Calculated properties

We ran r2SCAN+rVV10 on Sn5SiC4 [R3m, rhombohedral] (external pressure of 8 GPa) and found that its volume per atom is 15.7 Å^3/atom.
We ran DFT-PBEsol on Zr4GeCdC2 [P-6m2] and found that its volume per atom is 17.0 Å^3/atom.
We ran DFT-r2SCAN on scheelite-type BaMoO4 (+3% uniaxial deformation along [100]) and found that its hole effective mass (harmonic mean over directions) is 3.087 m₀, its total energy per atom referenced to zero strain is 2.272 meV per atom and its tension-positive uniaxial stress is 1.567 GPa.
We ran DFT-PBEsol on B5P2AsSb2 [Imm2, orthorhombic] and found that its bulk elastic modulus is 134 GPa.
We ran r2SCAN+D3(BJ) on C7H10N2O2 [P-1, triclinic] (external pressure of 2 GPa) (remark: doubtful: two programs disagree under rVV10) and found that its relative volume variation is -10.04 %.
We ran AM05 on Zn2HgS2Te [I-4m2] (at 6 GPa) and found that its hole effective mass (harmonic mean over directions) is 0.200 m₀.
When Cu5Si [Amm2, orthorhombic] is calculated with DFT-r2SCAN, the formation energy from the elements is 0.00 eV/atom.
We ran DFT-r2SCAN on V2CrFe [Fm-3m, cubic] (sheared by +3% between the [110] and [001] axes) and found that its near-Fermi-level density of states (DOS, window half-width ≈ 0.2 eV) is 0.325 states/eV per atom, its mean Fermi velocity ⟨vF⟩ is 3.375 10⁵ m/s, its total energy per atom referenced to zero strain is 2.817 meV per atom and its shearing stress is 2.550 GPa.